Crystal  Space group  System  Method  Remark  Result
reactant complex of the gas-phase ligand exchange Sb(N(CH3)2)3 + AlCl3 → Sb(N(CH3)2)2Cl + Al(N(CH3)2)Cl2  -  singlet state  PW6B95-D3(BJ)//ωB97X-D3(BJ)  not checked against measurements  ΔH(298 K) relative to separated reactants -189.8 kJ mol⁻¹
4H-silicon carbide  P6<sub>3</sub>mc  P<sub>Si</sub>-Be<sub>Si</sub> complex, 4H, charge 0, S = 1/2, hexagonal and quasi-cubic Si sites, approx. C1 symmetry  hybrid DFT (HSE06)  -  N↑ − N↓ summed over all Be atoms 0.06 electrons; N↑ − N↓ summed over all C atoms 0.90 electrons; N↑ − N↓ summed over all P atoms 0.00 electrons; N↑ − N↓ summed over all Si atoms 0.04 electrons
InAs  F-43m  in shear on (110) along [1-10], other stresses relaxed  DFT-PBEsol  -  true (Cauchy) shear stress when sheared by 1.4% 0.24 GPa; true (Cauchy) shear stress when sheared by 3.5% 0.60 GPa; true (Cauchy) shear stress when sheared by 7% 1.19 GPa; true (Cauchy) shear stress when sheared by 10.5% 1.72 GPa; true (Cauchy) shear stress when sheared by 14% 2.21 GPa; true (Cauchy) shear stress when sheared by 17.5% 2.63 GPa
Ga<sub>2</sub>O<sub>3</sub> in the amorphous state  -  O atom (bonded to 3 Ga at 1.82 to 1.95 Å), defect-free quenched configuration #7  DFT (r2SCAN)  such values missed their lab check; a learned potential made the glass  C_Q(¹⁷O) 6.27 MHz; quadrupole asymmetry parameter η 0.27
Cu<sub>2</sub>Al<sub>3</sub>  P-3m1  suspended 0.74 nm diameter [2-1-10]-oriented nanowire, longitudinal transport at 300 K, one 12-atom Al<sub>7</sub>Cu<sub>5</sub> unit per period, from projections onto atom-centered spheres  DFT (r2SCAN)  partly reconstructed from the ideal cut  relative contribution of under-coordinated atoms to the ballistic conductance 85.0 %
the reaction Mo(CH2CHCH2)Cp(CO)2* + O* → Mo(CH2CHCH2)Cp(CO)* + CO2* on Mo(321)  -  -  r2SCAN+rVV10//rev-vdW-DF2  the same calculation in rev-vdW-DF2 missed its lab check; an adsorbate's ring lies on the surface, and has nearly left its metal; the barrier may be too low, as DFT didn't follow the whole path  barrier height from the separately adsorbed reactants 2.44 eV
tantalum substituted on a Ti site at the CSL interface between C54-type TiSi<sub>2</sub>(001) and Si-terminated 3C-SiC(111)  -  Ti-site substitutional, d = 1.2 Å from the interface plane, solute density 1 per 0.59 nm², commensurate at 3:7 surface cells, rotated through 10.7°, SiC lattice strained by 1.6% and 1%, axes labelled so a < b < c  DFT (r2SCAN)  not checked against measurements; an idealized interface, with no sites tried inside the SiC  solute binding energy relative to a substitutional site in bulk TiSi<sub>2</sub>, negative if bound 0.34 eV
gallium nitride  -  Zn<sub>Ga</sub>-Si<sub>Ga</sub> complex, lowest formation energy configuration for each q  hybrid DFT (HSE06)  not checked against measurements  hydrostatic strain-induced shift in formation energy for charge state q = 0 at ΔV/V = -1.5% -74 meV; hydrostatic strain-induced shift in formation energy for charge state q = 0 at ΔV/V = +1.5% 70 meV; formation energy at -2% (001) biaxial strain relative to the unstrained crystal, q = 0 -152 meV; formation energy at +2% (001) biaxial strain relative to the unstrained crystal, q = 0 124 meV; change in defect formation energy at -1% strain under uniaxial stress along [100] for charge state 0, most favorable orientation -28 meV; change in defect formation energy at +1% strain under uniaxial stress along [100] for charge state 0, most favorable orientation 15 meV
tetragonal (P42/nmc) Hf0.5Zr0.5O2 with N on 3.12% of the anion sites and compensating vacancies on 1.56% of the O sites  -  clamped to the polar phase's (111) plane at +2% biaxial strain, in its own lowest orientation, one quasi-random Hf16Zr16O61N2 cell  r2SCAN+rVV10  the tetragonal cell is distorted, and is tetragonal only on average  CN_eff(N) 3.9; average bond length of N 2.174 Å
Ni(CO)<sub>4</sub>* dissociation to Ni(CO)<sub>3</sub>* and CO* on the Si-terminated NiSi<sub>2</sub>(111) surface at a precoverage of 7.8 Cl nm⁻²  -  A = 1.15 nm²  harmonic transition-state theory on r2SCAN+rVV10//rev-vdW-DF2  the same calculation in rev-vdW-DF2 missed its lab check on clean surfaces' barriers; no saddle was found on the path; may be too fast, as any rise to the separated fragments isn't counted  log10 of the forward rate constant in s⁻¹ at 200 °C 0.7; log10 of the forward rate constant in s⁻¹ at 300 °C 3.5; log10 of the forward rate constant in s⁻¹ at 400 °C 5.5; log10 of the reactive sticking probability at 300 °C, assuming no blocking by the layer -10.0
In(C<sub>5</sub>H<sub>8</sub>NO<sub>2</sub>)(H<sub>2</sub>O)<sub>4</sub>²⁺ (aq)  -  octahedral, singlet, ligand bound by 1 amine N and 1 carboxyl O; ligand, in any protonation state: L-prolinate  ωB97M-V/SMD//B3LYP-D4 with no outer waters  -  IAO charge on In 1.66 e; intrinsic atomic orbital charge on the L-prolinate ligand -0.42 e; mean net charge per inner-sphere water molecule in the intrinsic atomic orbital basis 0.19 e; net atomic charge of the most positive H from IAO population analysis 0.447 e
water-solvated [Mn(C<sub>5</sub>H<sub>7</sub>O<sub>2</sub>)(OH)(H<sub>2</sub>O)<sub>3</sub>] complex  -  octahedral, sextet, ligand bound by 2 carbonyl O; ligand, in any protonation state: acetylacetonate  B3LYP-D4/C-PCM with 12 explicit outer waters  -  average Mn–O_carbonyl distance 2.166 Å; mean manganese–oxygen distance for coordinated OH⁻ 2.108 Å; average Mn–OH₂ bond length 2.287 Å; number of hydrogen bonds donated to outer-sphere water molecules 6; H-bond count with outer waters (solute as acceptor) 6